1. BaSrCaH4Cl2 (P4/nmm): r²SCAN cell volume per atom 18.8 Å^3/atom
2. Tl2CeO3 (C2/m): r²SCAN cell volume per atom 18.7 Å^3/atom
3. HfMnIr2 (Fm-3m): r²SCAN cell volume per atom 15.9 Å^3/atom
4. Ba6SnO2 (C2/m): r2SCAN+rVV10 cell volume per atom 41.0 Å^3/atom